## Nb1 O1 S1, 2D sheet, -2.4% biaxial strain in its plane
GGA-PBEsol results
mean nearest-neighbour distance: 2.185 Å
separation of the outermost nuclei along the surface normal: 2.758 Å
shortest Nb nearest-neighbour distance: 2.062 Å
maximum first-shell bond length around niobium: 2.062 Å

## AlB2-type hafnium diboride [P6/mmm], +2.4% biaxial strain in the (0001) plane, other dimensions held
GGA-PBEsol results
mean nearest-neighbour distance: 2.075 Å
shortest B nearest-neighbour distance: 1.848 Å
maximum first-shell bond length around boron: 1.848 Å

## Li1 Mg2 Sn1 [Cm], +3% shear strain between [100] and [010]
DFT-LDA results
mean nearest-neighbour distance: 2.936 Å
shortest Mg nearest-neighbour distance: 2.990 Å
maximum first-shell bond length around magnesium: 3.330 Å

## Ba1 Ga1 Ge1 H1 [P3m1], +4.5% biaxial strain in the (11-20) plane, other dimensions held
GGA-PBE results
remark: doubtful
mean nearest-neighbour distance: 2.207 Å
shortest Ga nearest-neighbour distance: 1.777 Å
maximum first-shell bond length around gallium: 1.777 Å

## S1 Se1 Zn2 [P-4m2], +1.5% biaxial strain in the (110) plane, other dimensions held
GGA-PBE results
mean nearest-neighbour distance: 2.425 Å
shortest Se nearest-neighbour distance: 2.488 Å
maximum first-shell bond length around selenium: 2.488 Å

## Au4InGa [C2], on the lattice of Au4InSn
GGA-PBEsol results
mean nearest-neighbour distance: 2.707 Å
⟨dNN⟩ (Ga site, 12-fold coordination): 3.048 Å

## Mg3 O4 Sn1 [C2/m], on the lattice of Mg3ZnO4
GGA-PBE results
mean nearest-neighbour distance: 2.040 Å
⟨dNN⟩ (Sn site, 6-fold coordination): 2.331 Å

## In2 N7 Sc5 [Immm], -2.4% uniaxial strain along [100], other dimensions held
GGA-PBEsol results
mean nearest-neighbour distance: 2.209 Å
shortest Sc nearest-neighbour distance: 2.173 Å
maximum first-shell bond length around scandium: 2.268 Å

## Hg1 Mg1 S2 [R3m], +3% biaxial strain in the (0001) plane, other dimensions held
r²SCAN results
mean nearest-neighbour distance: 2.524 Å
shortest Hg nearest-neighbour distance: 2.600 Å
maximum first-shell bond length around mercury: 2.607 Å

## Ge1 Si3 Ti2 Zr2 [Pm], +1.5% shear strain between [100] and [001]
GGA-PBEsol results
mean nearest-neighbour distance: 2.547 Å
shortest Ti nearest-neighbour distance: 2.561 Å
maximum first-shell bond length around titanium: 2.836 Å

## Ge1 Si2 [P-3m1], +2.4% uniaxial strain along [1-100], other dimensions held
GGA-PBEsol results
mean nearest-neighbour distance: 2.374 Å
shortest Ge nearest-neighbour distance: 2.404 Å
maximum first-shell bond length around germanium: 2.465 Å

## Nb2B [P-3m1], on the lattice of Nb2C
GGA-PBEsol results
mean nearest-neighbour distance: 2.221 Å
⟨dNN⟩ (B site, 6-fold coordination): 2.221 Å

## PbBr2 [P42/mnm], +1% biaxial strain in the (001) plane, other dimensions held
GGA-PBEsol results
mean nearest-neighbour distance: 3.020 Å
shortest Br nearest-neighbour distance: 3.020 Å
maximum first-shell bond length around bromine: 3.029 Å

## hexagonal lanthanum oxysulfide, +1.5% biaxial strain in the (0001) plane, other dimensions held
GGA-PBE results
mean nearest-neighbour distance: 2.542 Å
shortest S nearest-neighbour distance: 3.084 Å
maximum first-shell bond length around sulfur: 3.084 Å

## Br2 N2 Sr2 Ti1 [I4/mmm], +1.6% uniaxial strain along [001], other dimensions held
GGA-PBEsol results
mean nearest-neighbour distance: 2.433 Å
shortest N nearest-neighbour distance: 2.054 Å
maximum first-shell bond length around nitrogen: 2.054 Å

## yavapaiite-type BaMoP2O8, +2% uniaxial strain along [001], other dimensions held
GGA-PBEsol results
mean nearest-neighbour distance: 1.683 Å
shortest Ba nearest-neighbour distance: 2.819 Å
maximum first-shell bond length around barium: 3.162 Å

## C15 NaAu2
GGA-PBEsol results
remark: doubtful
mean nearest-neighbour distance: 2.915 Å
a-axis lattice constant: 7.797 Å
⟨dNN⟩ (Au site, 6-fold coordination): 2.757 Å
measured: a = 7.79 Å (C15 (Cu2Mg type))

## Zr3Mo4CrN8 [P3m1], +1.6% uniaxial strain along [0001], other dimensions held
GGA-PBEsol results
remark: doubtful
mean nearest-neighbour distance: 2.180 Å
shortest Mo nearest-neighbour distance: 2.162 Å
maximum first-shell bond length around molybdenum: 2.212 Å

## InGa2As3 [Cm], +1.5% shear strain between [100] and [010]
GGA-PBE results
mean nearest-neighbour distance: 2.523 Å
shortest Ga nearest-neighbour distance: 2.467 Å
maximum first-shell bond length around gallium: 2.563 Å

## FeCo2Ni3 [P2/m], +1.5% biaxial strain in the (001) plane, other dimensions held
DFT-LDA results
mean nearest-neighbour distance: 2.412 Å
shortest Co nearest-neighbour distance: 2.411 Å
maximum first-shell bond length around cobalt: 2.487 Å

## rocksalt zirconium nitride, +3% uniaxial strain along [001], other dimensions held
GGA-PBEsol results
mean nearest-neighbour distance: 2.276 Å
shortest Zr nearest-neighbour distance: 2.276 Å
maximum first-shell bond length around zirconium: 2.344 Å

## Ba2TiSnO6 [P4/mmm], on the lattice of Pb2TiSnO6
GGA-PBEsol results
mean nearest-neighbour distance: 2.136 Å
⟨dNN⟩ (Ba site, 12-fold coordination): 2.830 Å

## platinum diselenide (PtSe2) [P-3m1], on the lattice of PtS2
PBE+D3(BJ) results
mean nearest-neighbour distance: 2.466 Å
⟨dNN⟩ (Se site, 3-fold coordination): 2.466 Å

## Al1 N4 Sc3 [Pm], -3% biaxial strain in the (010) plane, other dimensions held
GGA-PBE results
mean nearest-neighbour distance: 2.017 Å
shortest Sc nearest-neighbour distance: 2.021 Å
maximum first-shell bond length around scandium: 2.206 Å

## Zn2Hg2S2TeSe [Pm], -1.5% biaxial strain in the (001) plane, other dimensions held
GGA-PBE results
mean nearest-neighbour distance: 2.447 Å
shortest S nearest-neighbour distance: 2.325 Å
maximum first-shell bond length around sulfur: 2.593 Å

## I2 K1 Na1 [R-3m], +3% biaxial strain in the (0001) plane, other dimensions held
GGA-PBEsol results
mean nearest-neighbour distance: 3.365 Å
shortest Na nearest-neighbour distance: 3.312 Å
maximum first-shell bond length around sodium: 3.312 Å

## SiGe [Cm], +2.25% shear strain between [001] and [010]
GGA-PBEsol results
mean nearest-neighbour distance: 2.391 Å
shortest Ge nearest-neighbour distance: 2.396 Å
maximum first-shell bond length around germanium: 2.454 Å

## Ba1 Ni2 O8 P2 [R-3], +1.5% biaxial strain in the (10-10) plane, other dimensions held
GGA-PBEsol results
mean nearest-neighbour distance: 1.728 Å
shortest O nearest-neighbour distance: 1.529 Å
maximum first-shell bond length around oxygen: 1.571 Å

## YScSb4 [Amm2], -3.6% biaxial strain in the (100) plane, other dimensions held
GGA-PBE results
mean nearest-neighbour distance: 3.058 Å
shortest Sc nearest-neighbour distance: 3.067 Å
maximum first-shell bond length around scandium: 3.161 Å

## Pb2SeTe [P3m1], on the lattice of Hg2SeTe
GGA-PBE results
mean nearest-neighbour distance: 2.958 Å
⟨dNN⟩ (Pb site, 4-fold coordination): 3.104 Å

## hafnium carbide (HfC) [Fm-3m], on the lattice of NbC
DFT-LDA results
mean nearest-neighbour distance: 2.208 Å
⟨dNN⟩ (Hf site, 6-fold coordination): 2.208 Å

## Pb1 Sn1 Zn2 [Pm], on the lattice of Zn2PbBi
GGA-PBE results
mean nearest-neighbour distance: 2.825 Å
⟨dNN⟩ (Sn site, 7-fold coordination): 3.112 Å